First-principles data

r2SCAN+rVV10 with HSE06 band edges gives Cl_S in Se₂S [#5] a ZPL for capture of a valence-band hole (initial charge state -1) of 1.18 eV, an E_rel (h⁺ capture at q = -1) of 0.46 eV, a luminescence peak if a centre of charge -1 captures a hole radiatively of 0.72 eV and a luminescence band width at 300 K for capture of a hole by the defect with charge -1 of 0.37 eV. r2SCAN+rVV10 with HSE06 band edges gives As on Se's site in La4N2Se3 [C2/c] (site 8f at 0.12 0.13 0.54) a zero-phonon line for electron capture in charge state 0 of 1.42 eV, a dFC (electron capture, initial charge state 0) of 0.46 eV, an average vibrational quantum for electron capture by a centre of charge 0 of 30 meV, a Huang–Rhys factor (lower bound) for electron capture in the 0 charge state of 15.2, a classical nonradiative multiphonon (NMP) barrier for electron capture in charge state 0 of 0.51 eV and an emission maximum assuming radiative electron capture by a center of charge 0 of 0.97 eV.